Task: estimate the DFT-PBEsol result for K₂TaNbO₆ (#123).
Answer: lattice constant a 3.988 Å, lattice constant c 7.977 Å, density 5.864 g/cm³, mean distance to the nearest neighbour 2.157 Å, shortest distance from O to its first shell of neighbours 1.992 Å and longest distance from O to its first shell of neighbours 1.997 Å